Q: What does PBEsol give for tetragonal TiVC₂ (P4/mmm, no. 123) (remark: without LO-TO splitting)?
A: The ω_max(Γ) is 694 cm⁻¹.